formula  space group  case  method  remark  result
TaW2MoP4  P-6m2  (11-20) facet, 6.5 Å thick film  r²SCAN+SOC  -  work function 4.53 eV
Ga2GeTe  I-42d  -  r²SCAN  -  lattice constant a 5.963 Å; lattice constant c 11.94 Å; density 5.315 g/cm³; mean distance to the nearest neighbour 2.516 Å; mean distance from Ge to its 4 nearest neighbours 2.439 Å
rutile SnO2  P42/mnm  Au substituting for Sn, 1 in 8  r²SCAN  doubtful  net spin moment of the cell 0.500 μB; largest spin moment on one atom 0.210 μB
La2Zn5Sn  P2_1/m  neutral La self-interstitial (La_i), periodic cell with 32 atoms  r²SCAN+SOC  -  density of states within about 0.4 eV of the Fermi level 0.418 states/eV per atom
Pt7Cu5  C2/m  (010) facet, 8.1 Å thick film  PET-OMat-S (machine-learned potential)  -  surface energy 1.89 J/m2
MnFePt2Ni8  C2/m  -  r²SCAN  -  volume 11.8 Å³/atom
Au6AgIn2Sb  Cm  neutral In vacancy (10-fold site), 30-atom cell, from the pure elements  PBEsol  -  formation energy 1.33 eV
Ba2ZrTaO6  Fm-3m  -  HSE06  -  volume 14.2 Å³/atom
NaLiB12C2  Pm  -  PET-MAD-S 1.6 (machine-learned potential)  -  bulk modulus 175 GPa
SnGe6Si9  Pm  -  PBEsol  -  computed gap between filled and empty levels 0.000 eV
GaAl5  P-6m2  -  LDA  doubtful: it includes the strain energy of another functional's geometry  formation energy 0.03 eV/atom
RhPdNiAl  F-43m  Zn incorporated on the Ni sublattice (Zn_Ni), 1 out of 8  r²SCAN  doubtful  net spin moment of the cell 7.12 μB